Simulation summary

crystal & symmetry & system & theory & remark & result \\
\hline
BH$_{3}$ on B/Rh(111) at an B precoverage of 23.8 atoms/nm² & - & 1.01 nm² cell & optB88-vdW//rev-vdW-DF2 & the same calculation in rev-vdW-DF2 missed its lab check on clean surfaces; the surface itself rearranges; the layer rearranges into a lower form than its reference; an adsorbed state may be short-lived; the layer has a lower arrangement that the search missed & adsorbate binding energy (negative = attractive) -2.04 eV; shift in adsorption energy vs. the clean surface (positive if weaker) 0.40 eV \\
monoclinic HfO2 & P21/c & interstitial Hf, net spin 0 μB at charge 0 and 1 μB at charge -1 & r²SCAN & one vibration describes it poorly; the host also self-traps holes; such values missed their lab check & emission linewidth at 0 K for hole capture by the -1 charge state 0.38 eV \\
monoclinic gallium oxide & - & interstitial Mg atom & HSE06 & a further charge may be stable; a lower state may be missing; this method missed its lab check & maximum stable charge state 2 e; minimum stable charge state 0.00 e \\
electron-impact ion-pair formation from gas-phase FCN giving CN⁺ and F⁻ & - & parent molecule: cyanogen fluoride & B2GP-PLYP-D3(BJ)//ωB97X-D3(BJ) & not checked against measurements & E$_{th}$ (thermochemical, 0 K) 16.00 eV \\